Cs2SiP2 in Ibam, n-type carriers | HSE06 + SOC | Seebeck coefficient at 900 K (doping 1e+18 per cm³): -736 μV/K | Seebeck coefficient at 900 K (doping 1e+19 per cm³): -538 μV/K | Seebeck coefficient at 900 K (doping 1e+20 per cm³): -340 μV/K | Seebeck coefficient at 900 K (doping 1e+21 per cm³): -151 μV/K
Ga4SnS7 in Pc, valence-band holes | r2SCAN + SOC | Seebeck coefficient at 900 K (doping 1e+18 per cm³): 723 μV/K | Seebeck coefficient at 900 K (doping 1e+19 per cm³): 525 μV/K | Seebeck coefficient at 900 K (doping 1e+20 per cm³): 327 μV/K | Seebeck coefficient at 900 K (doping 1e+21 per cm³): 134 μV/K
Ba3P4O13 in P-1, n-type carriers | HSE06 + SOC | Seebeck coefficient at 900 K (doping 1e+18 per cm³): -546 μV/K | Seebeck coefficient at 900 K (doping 1e+19 per cm³): -349 μV/K | Seebeck coefficient at 900 K (doping 1e+20 per cm³): -164 μV/K
PrNbO4 in C2/c, electrons | r2SCAN + SOC | Seebeck coefficient at 900 K (doping 1e+18 per cm³): -785 μV/K | Seebeck coefficient at 900 K (doping 1e+19 per cm³): -587 μV/K | Seebeck coefficient at 900 K (doping 1e+20 per cm³): -390 μV/K | Seebeck coefficient at 900 K (doping 1e+21 per cm³): -200 μV/K
Sc3VO7 in C2221, n-type carriers | r2SCAN + SOC | Seebeck coefficient at 900 K (doping 1e+18 per cm³): -780 μV/K | Seebeck coefficient at 900 K (doping 1e+19 per cm³): -582 μV/K | Seebeck coefficient at 900 K (doping 1e+20 per cm³): -384 μV/K | Seebeck coefficient at 900 K (doping 1e+21 per cm³): -194 μV/K
3R-Lu2CCl2, valence-band holes | r2SCAN + SOC (remark: The undoped crystal's own electrons and holes change the coefficient by 10 μV/K or more up to 10¹⁹ per cm³ at 900 K, and the second set's often at heavier doping and lower temperature too. Those values hang on the gap, and on giving electrons and holes the same relaxation time. r2SCAN usually makes a gap too narrow. HSE06 gives these bands a gap of 1.68 eV) | Seebeck coefficient at 900 K (doping 1e+18 per cm³): 226 μV/K | Seebeck coefficient at 900 K (doping 1e+19 per cm³): 638 μV/K | Seebeck coefficient at 900 K (doping 1e+20 per cm³): 452 μV/K | Seebeck coefficient at 900 K (doping 1e+21 per cm³): 254 μV/K
IrAsSe in Pca21, holes | r2SCAN + SOC | Seebeck coefficient at 900 K (doping 1e+18 per cm³): 779 μV/K | Seebeck coefficient at 900 K (doping 1e+19 per cm³): 585 μV/K | Seebeck coefficient at 900 K (doping 1e+20 per cm³): 388 μV/K | Seebeck coefficient at 900 K (doping 1e+21 per cm³): 200 μV/K
Li2BaCd2Ge2 in R-3m, valence-band holes | r2SCAN + SOC (remark: The undoped crystal's own electrons and holes change the coefficient by 10 μV/K or more up to 10²¹ per cm³ at 300 K, up to 10²¹ at 600 K and up to 10²¹ at 900 K, and the second set's often at heavier doping and lower temperature too. Those values, of which some even have their sign reversed, hang on the overlap, and on giving electrons and holes the same relaxation time. r2SCAN can close a real gap. HSE06 gives these bands no gap) | Seebeck coefficient at 900 K (doping 1e+18 per cm³): -15 μV/K | Seebeck coefficient at 900 K (doping 1e+19 per cm³): -15 μV/K | Seebeck coefficient at 900 K (doping 1e+20 per cm³): -14 μV/K | Seebeck coefficient at 900 K (doping 1e+21 per cm³): -4 μV/K
AuOF in R-3, n-type carriers | HSE06 + SOC | Seebeck coefficient at 900 K (doping 1e+18 per cm³): -732 μV/K | Seebeck coefficient at 900 K (doping 1e+19 per cm³): -533 μV/K | Seebeck coefficient at 900 K (doping 1e+20 per cm³): -335 μV/K | Seebeck coefficient at 900 K (doping 1e+21 per cm³): -136 μV/K
Na2BeF4 in P21/c, valence-band holes | HSE06 + SOC (remark: The holes are so heavy that they may hop rather than move in bands, which the calculation assumes) | Seebeck coefficient at 900 K (doping 1e+18 per cm³): 938 μV/K | Seebeck coefficient at 900 K (doping 1e+19 per cm³): 739 μV/K | Seebeck coefficient at 900 K (doping 1e+20 per cm³): 541 μV/K | Seebeck coefficient at 900 K (doping 1e+21 per cm³): 342 μV/K
huntite-type YAl3(BO3)4, valence-band holes | HSE06 + SOC (remark: The holes are so heavy that they may hop rather than move in bands, which the calculation assumes) | Seebeck coefficient at 900 K (doping 1e+18 per cm³): 968 μV/K | Seebeck coefficient at 900 K (doping 1e+19 per cm³): 769 μV/K | Seebeck coefficient at 900 K (doping 1e+20 per cm³): 571 μV/K | Seebeck coefficient at 900 K (doping 1e+21 per cm³): 373 μV/K
RbAl(NH2)4 in P4/n, electrons | HSE06 + SOC | Seebeck coefficient at 900 K (doping 1e+18 per cm³): -528 μV/K | Seebeck coefficient at 900 K (doping 1e+19 per cm³): -331 μV/K | Seebeck coefficient at 900 K (doping 1e+20 per cm³): -151 μV/K
monoclinic GaAlO3 in C2/m, holes | r2SCAN + SOC | Seebeck coefficient at 900 K (doping 1e+18 per cm³): 834 μV/K | Seebeck coefficient at 900 K (doping 1e+19 per cm³): 636 μV/K | Seebeck coefficient at 900 K (doping 1e+20 per cm³): 438 μV/K | Seebeck coefficient at 900 K (doping 1e+21 per cm³): 240 μV/K
NaCdVO4 in Cmcm, n-type carriers | HSE06 + SOC | Seebeck coefficient at 900 K (doping 1e+18 per cm³): -836 μV/K | Seebeck coefficient at 900 K (doping 1e+19 per cm³): -638 μV/K | Seebeck coefficient at 900 K (doping 1e+20 per cm³): -440 μV/K | Seebeck coefficient at 900 K (doping 1e+21 per cm³): -246 μV/K
CsNaTiO3 in Cmcm, holes | r2SCAN + SOC | Seebeck coefficient at 900 K (doping 1e+18 per cm³): 832 μV/K | Seebeck coefficient at 900 K (doping 1e+19 per cm³): 634 μV/K | Seebeck coefficient at 900 K (doping 1e+20 per cm³): 436 μV/K | Seebeck coefficient at 900 K (doping 1e+21 per cm³): 241 μV/K
rock-salt RbI in Fm-3m, holes | HSE06 + SOC | Seebeck coefficient at 900 K (doping 1e+18 per cm³): 778 μV/K | Seebeck coefficient at 900 K (doping 1e+19 per cm³): 580 μV/K | Seebeck coefficient at 900 K (doping 1e+20 per cm³): 382 μV/K | Seebeck coefficient at 900 K (doping 1e+21 per cm³): 195 μV/K